evGW@r2SCAN run on RbCsSc2Se4 (space group P-6m2), with the lattice vectors of RbCsSc2S4 finished: calculated smallest valence-to-conduction band gap at the same k-point = 4.021 eV
DD-r2SCANH run on MgTiIrGa (space group F-43m), +2% [111] uniaxial strain finished: calculated smallest valence-to-conduction band gap at the same k-point = 1.544 eV
AK13 run on Ca3Tl3SeS2Cl3 (space group Cm), -1% [100] uniaxial strain finished: calculated smallest valence-to-conduction band gap at the same k-point = 4.064 eV
DD-r2SCANH run on VF5 (space group Cc), at 1.5 GPa finished: calculated smallest valence-to-conduction band gap at the same k-point = 8.072 eV